{"compound": "grain-boundary B in bcc W, S3 (112)[1-10] symmetric tilt boundary", "system": "lowest-energy site, one solute atom per 0.74 nm²", "method": "r2SCAN meta-GGA", "shortest B-W distance from the solute [Å]": 2.08, "Bader charge of the B solute [e]": -1.30, "Voronoi volume of the B solute [Å³]": 9.8}